Calculated properties

(110)-oriented monoclinic Pt₃Si₄ surface in C2/m / r²SCAN / surface energy: 1.10 J/m²
(110)-oriented tetragonal BaP₂Si surface in I4̄2d / r²SCAN / surface energy: 0.53 J/m²
(101)-oriented orthorhombic KNaSe surface in Pnma / r2SCAN+rVV10 / surface energy: 0.44 J/m²
(001)-oriented orthorhombic La₃P₄Rh₄ surface in Immm / r²SCAN / surface energy: 1.23 J/m²
(310)-oriented cubic In₅NaS₈ surface in F4̄3m / r2SCAN+rVV10 (remark: perhaps lowered by a distortion) / surface energy: 0.55 J/m²
(331)-oriented cubic LiRu₂Si surface in Fm3̄m / r²SCAN / surface energy: 2.01 J/m²
(101̄)-oriented monoclinic BiS₆Sc₃ surface in P2₁/m / r2SCAN+rVV10 / surface energy: 0.64 J/m²
(001)-oriented tetragonal Hf₂Mg surface in I4/mmm / r²SCAN / surface energy: 1.35 J/m²